Simulation summary

When the Co-Ga-Al compound Co$_2$GaAl (P4/mmm) (+2% (110) biaxial strain) is calculated with PBE, the lowest q = 0 optical phonon frequency ν$_{opt}$ (minus sign if imaginary) is 159.2 cm⁻¹.
We ran WC on AlCuNF (P3m1) and found that its lowest q = 0 optical phonon frequency ν$_{opt}$ (minus sign if imaginary) is -47.26 cm⁻¹.
We ran PBE on L12 Co$_3$Pd and found that its lowest q = 0 optical phonon frequency ν$_{opt}$ (minus sign if imaginary) is 88.77 cm⁻¹.
We ran RPBE+D3 on cadmium sulfide (CdS) (P6$_3$mc) (with the lattice vectors of CdSe) and found that its lowest q = 0 optical phonon frequency ν$_{opt}$ (minus sign if imaginary) is 43.75 cm⁻¹.
When TaSbS$_5$ (I4mm) is calculated with MACE-MPA-0 (machine-learned potential), the lowest q = 0 optical phonon frequency ν$_{opt}$ (minus sign if imaginary) is -74.88 cm⁻¹.
We ran PBEsol on LiNbO3-type SnMgO$_3$ (-3% strain along the [0001] axis, no transverse cell relaxation) and found that its lowest q = 0 optical phonon frequency ν$_{opt}$ (minus sign if imaginary) is 194.0 cm⁻¹.
We ran PET-OMat-S (machine-learned potential) on magnesium zinc selenide (MgZnSe$_2$) (R$\bar{3}$m) (ε_[0001] = -1%, uniaxial) and found that its lowest q = 0 optical phonon frequency ν$_{opt}$ (minus sign if imaginary) is 39.94 cm⁻¹.
We ran r2SCAN on Si$_2$CGe (P3m1) (ε_[0001] = -3.6%, uniaxial) and found that its lowest q = 0 optical phonon frequency ν$_{opt}$ (minus sign if imaginary) is 93.39 cm⁻¹.